ordered Cu$_4$Sn$_{0.5}$Ge$_{0.5}$ (P422, No. 89); SCAN (remark: doubtful: it includes the strain energy of another functional's geometry); E$_f$ 0.1 eV per atom
rock-salt HfC, hafnium-site palladium, 1 in 16; HSE12s; DOS within ~0.4 eV of E$_F$ 0.089 states/eV per atom
Mn$_3$Cu$_4$Ge$_2$, (10$\bar{1}$0)-oriented slab, about 12 Å thick (on the ordered crystal's own axes), with Ni for the outermost Cu; GGA-PBEsol; DOS within ~0.2 eV of E$_F$ 0.608 states/eV per atom; spin polarization around the Fermi energy -18.20 %; largest single-site spin moment (m$_{max}$) 3.499 μB
Y$_3$IrAu$_2$In$_3$ (P$\bar{6}$2m, No. 189), (10$\bar{1}$0) surface plane, 19.8 Å film; vdW-DF-C09 (remark: doubtful: it includes the strain energy of another functional's geometry); γ$_{surf}$ 1.6 J m⁻²